Calculated properties

Formula, Symmetry, System, Theory, Remark, Result
hcp indium metal, -, "Cd_In, 4.17% Cd substitution", DFT (r2SCAN), -, N(E) within ~0.4 eV of EF 0.444 states/eV per atom
PbSi3C3Sn, Pm, -, DFT (PBE), -, N(E) within ~0.4 eV of EF 0.176 states/eV per atom
In2Ga2As3Sb, R3m, -, DFT (LDA), doubtful, N(E) within ~0.4 eV of EF 0.047 states/eV per atom
VZr3, Fm-3m, -, DFT (PBE), -, N(E) within ~0.4 eV of EF 1.522 states/eV per atom; spin polarisation in the vicinity of the Fermi level -5.86 %; max. atomic spin moment ms 1.920 Bohr magnetons; intraband plasma frequency ωp (isotropic average) 4.929 eV; directionally averaged resistivity–mean free path product 8.366 10⁻¹⁶ Ω m²